First-principles data

At the HSE06 hybrid DFT level, a defect pair of a substitutional Sn atom and interstitial H in c-Si (charge 0, spin 1/2, about C3v symmetry, nucleus: Si with 4 Si at 2.34 to 2.37 Å and 1 H at 2.49 Å, 5.85 Å from the atom with the most spin, mean of 3 alike) (remark: this charge is never the stable one; sensitive to the k-mesh) shows a local spin population from Voronoi analysis of 0.020 electrons and a Np↑ − Np↓ in the atom's PAW sphere of 0.009 electrons.